Formula  System  Theory  Remark  log k$_b$ (base 10, backward reaction, s⁻¹) at 250 °C  log10 of the reaction probability at 250 °C
W (110), bare  reaction Hf(NO3)4 → HfN4O12* (with its ring open) at a full inhibitor layer of aniline (bound by aniline → C6H6N* + ½ H2; 2.7 per nm²), surface cell area 1.48 nm², p = 10 Pa  transition-state theory on r2SCAN+rVV10  not checked against measurements; from a constrained structure, not a true saddle; the inhibitors move aside, over an unknown barrier; with estimated vibrations  -9.5  0.0